DFT results

At the r2SCAN meta-GGA level, Nb3O8Zr (space group Pmmm) shows a mean density of states in a window of roughly ±0.4 eV centred on E_F of 0.462 states/eV per atom.